DFT results

Within HSE06-D3(BJ) on r²SCAN+rVV10 geometries, an antiparallel bilayer of HfS2 in AbC AcB stacking (under a vertical pressure of 4 GPa, sites lettered from the bottom, anions in capitals) (remark: not checked against measurements) is found to have a dipole potential step (upper vacuum relative to lower vacuum) of 18.6 mV. Within HSE06-D3(BJ) on r²SCAN+rVV10 geometries, a 5-layer stack of BN in Ab Bc Ca Bc Ca stacking (sites lettered from the bottom, anions in capitals) (remark: not checked against measurements) is found to have a dipole potential step (upper vacuum relative to lower vacuum) of 227.5 mV and an out-of-plane polarization P_2D (positive upward) of 2.014 pC/m. Within HSE06-D3(BJ) on r²SCAN+rVV10 geometries, a bilayer of MoSSe (S-Mo-Se from the bottom) on WSe2 in AbA AbA stacking (sites lettered from the bottom, anions in capitals, strained to a common lattice) (remark: not checked against measurements) is found to have a dipole potential step (upper vacuum relative to lower vacuum) of 736.0 mV. Within rev-vdW-DF2, parallel-stacked bilayer WSe2 in AbA BcB registry (under a vertical pressure of 1 GPa, sites lettered from the bottom, anions in capitals) (remark: not checked against measurements) is found to have a dipole potential step (upper vacuum relative to lower vacuum) of -67.2 mV, an interlayer shear frequency ωS in the rigid-layer model of 17.5 1/cm, a layer-breathing phonon frequency with the layers treated as rigid of 30.4 1/cm, a ΔEVB at K (two highest valence bands) of 79 meV and a mean on-site electrostatic potential of the top layer with respect to that of the bottom layer of -64.7 mV. Within HSE06-D3(BJ) on r²SCAN+rVV10 geometries, an antiparallel bilayer of PtSe2 on ZrS2 in AbC CbA stacking (sites lettered from the bottom, anions in capitals, strained to a common lattice) (remark: not checked against measurements) is found to have a dipole potential step (upper vacuum relative to lower vacuum) of 122.9 mV. Within optB86b-vdW, a bilayer of H-MoSTe (Te-Mo-S from the bottom) on WSe2 midway between AbA BcB and AbA CaC stacking (sites lettered from the bottom, anions in capitals, strained to a common lattice) (remark: not checked against measurements) is found to have a dipole potential step (upper vacuum relative to lower vacuum) of -1380.0 mV. an α-In2Se3 homobilayer in the AbBcA BaCcB configuration with both tetrahedrally coordinated sides at the outer surfaces (at +4% biaxial strain, sites lettered from the bottom, anions in capitals) was studied in optB86b-vdW (remark: not checked against measurements; rough, as the gap is nearly or fully closed), where its dipole potential step (upper vacuum relative to lower vacuum) equals 29.7 mV, its interlayer shear frequency ωS in the rigid-layer model equals 14.4 1/cm, its layer-breathing phonon frequency with the layers treated as rigid equals 22.8 1/cm and its mean on-site electrostatic potential of the top layer with respect to that of the bottom layer equals 31.3 mV. Within optB86b-vdW, parallel-stacked bilayer MoSe2 in AbA BcB registry (under a vertical pressure of 2 GPa, sites lettered from the bottom, anions in capitals) (remark: not checked against measurements) is found to have a dipole potential step (upper vacuum relative to lower vacuum) of -77.5 mV, an interlayer shear frequency ωS in the rigid-layer model of 23.3 1/cm, a layer-breathing phonon frequency with the layers treated as rigid of 39.7 1/cm, a ΔEVB at K (two highest valence bands) of 87 meV and a mean on-site electrostatic potential of the top layer with respect to that of the bottom layer of -73.3 mV. a bilayer of H-MoSTe (Te-Mo-S from the bottom) on MoSe2 in AbA CbC stacking (sites lettered from the bottom, anions in capitals, strained to a common lattice) was studied in HSE06-D3(BJ) on r²SCAN+rVV10 geometries (remark: not checked against measurements), where its dipole potential step (upper vacuum relative to lower vacuum) equals -1477.8 mV. a parallel-aligned InSe homobilayer with AbbA-BccB stacking order (under a vertical pressure of 1 GPa, sites lettered from the bottom, anions in capitals) was studied in rev-vdW-DF2 (remark: not checked against measurements), where its dipole potential step (upper vacuum relative to lower vacuum) equals -11.9 mV, its interlayer shear frequency ωS in the rigid-layer model equals 16.4 1/cm, its layer-breathing phonon frequency with the layers treated as rigid equals 29.2 1/cm and its mean on-site electrostatic potential of the top layer with respect to that of the bottom layer equals -12.9 mV.